Simulation summary

| formula | case | theory | remark | result |
|---|---|---|---|---|
| gaseous NbMe | name: methylniobium | ωB97M-V without VV10//ωB97X-D3(BJ) | - | electric dipole moment 1.85 D |
| wurtzite AlN containing 25 at.% chromium relative to total cations | zero external stress, random alloy modelled by one Al36Cr12N48 SQS | r2SCAN+rVV10 | - | volume per cation 21.24 Å^3; axial ratio c/a 1.560; average internal parameter u 0.3895; M_tot per cell (spin only, FM start) 36 μB |
| EtI adsorbed on Co(0001), with a full layer of H in fcc hollows | adsorbed without dissociation, 1.19/nm² | r2SCAN+rVV10 | - | q_ads (Bader, net) 0.01 e; Δφ upon adsorption -0.12 eV; adsorbate spin magnetic moment from Hirshfeld partitioning (absolute value) 0.01 μB |
| 2-atom Mo cluster adsorbed on H-passivated Si(100)-2×1, one H bonded to every dimer atom | lowest-energy configuration found, surface reaction allowed | r2SCAN+rVV10 | it reacts with the surface, and a lower structure may well be missing | minimum Mo–Mo distance within the cluster 2.22 angstrom; shortest distance to a surface H atom 1.70 angstrom; total Bader charge of the cluster 1.22 e; total Hirshfeld spin moment of the cluster 0.0 μB; E_adh (vs. isolated cluster at its as-adsorbed geometry, positive if bound) 3.91 eV |
| O vacancy near the interface of Hf0.5Zr0.5O2 on SiO2 on Si(001) | 2.8 Å into the amorphous Hf0.5Zr0.5O2 from interface 3, the second interface of SiO2 with Hf0.5Zr0.5O2, at a site bonded to 1 Hf + 3 Zr | HSE06 | one site in one model | net spin moment of the cell at charge +1 1 μB; d_min(Hf-Zr) across the vacancy, q = +1 3.37 angstrom; maximum Hirshfeld spin moment on a single atom (Zr), charge state +1 0.28 μB |
| (Mg, Hf)-codoped w-AlN with Mg on 16.7% and Hf on 16.7% of cation sites | (0001) film, εxx = εyy = +2%, single SQS cell (Al32Mg8Hf8N48) | r2SCAN+rVV10 | this method missed its lab check | ε∞,⊥ 4.80; high-frequency dielectric constant parallel to the c axis 5.07 |
| Al self-diffusion along the coincidence interface of Al(111) with N-terminated TiN(111) | lattices matched 13:12 by surface cells, in-plane rotation 16.1°, TiN lattice strained to fit by -1.7% and -1.7% | RPBE | the same calculation in r2SCAN missed its lab check; an idealized interface; the clean interface may be only metastable; may depend on the cell's width | Al self-interstitial atom formation energy 2.06 eV |
| gas-phase ion-pair formation e⁻ + Ru(allyl)Cl(CO)2 → Ru(allyl)Cl(CO)⁻ + CO⁺ + e⁻ | - | B2GP-PLYP-D3(BJ)//ωB97X-D3(BJ) | not checked against measurements | reaction threshold energy from thermochemistry at 0 K 13.65 eV |